First-principles data

Crystal; Symmetry; System; Theory; Remark; Result
platinum; Fm3̄m; free-standing 3.05 nm thick (110) film, 22 atomic layers, 300 K, current along [001]; DFT (PBEsol); not checked against measurements; "ballistic conductance normalised to width 68.1 G₀/nm; ballistic electrical conductance divided by cross-section area 1.73 ×10¹⁵ S/m²; (G_bal/A)/(G_bal/A)_bulk 0.792; electrical conductivity normalized to the bulk value for the same constant relaxation time 0.608"
cobalt monoaluminide; Pm3̄m; free-standing 0.73 nm thick (111) film, 9 atomic layers, both faces Al-terminated, 300 K, current along [1-21]; RPBE on rescaled PBEsol geometries; not checked against measurements; "G_ball/W (ΔE_F = -0.2 eV) 7.92 G₀/nm; G_ball/W (ΔE_F = -0.1 eV) 7.78 G₀/nm; G_ball/W (ΔE_F = +0.1 eV) 6.26 G₀/nm; G_ball/W (ΔE_F = +0.2 eV) 5.83 G₀/nm"
IrAl; Pm-3m; free-standing 0.78 nm thick (111) film, 9 atomic layers, both faces Al-terminated, 300 K, current along [1-21]; PBEsol on rescaled r2SCAN geometries; not checked against measurements; "G_ball/W (ΔE_F = -0.2 eV) 6.72 G₀/nm; G_ball/W (ΔE_F = -0.1 eV) 6.50 G₀/nm; G_ball/W (ΔE_F = +0.1 eV) 5.81 G₀/nm; G_ball/W (ΔE_F = +0.2 eV) 5.99 G₀/nm"
elemental rhodium; Fm3̄m; free-standing 0.95 nm thick (100) film, 5 atomic layers, 300 K, current along [001]; PBEsol on rescaled r2SCAN geometries; not checked against measurements; "ballistic conductance normalised to width 23.0 G₀/nm; ballistic electrical conductance divided by cross-section area 1.89 ×10¹⁵ S/m²; (G_bal/A)/(G_bal/A)_bulk 0.789; electrical conductivity normalized to the bulk value for the same constant relaxation time 0.591"